Simulation summary

DFT (r2SCAN) predicts that TaVRh in Amm2, orthorhombic has a density of states at the Fermi level of 0.98 per eV per atom.
DFT (r2SCAN) gives Hf<sub>4</sub>NiSi in P4/mcc, tetragonal a density of states at the Fermi level of 0.73 per eV per atom.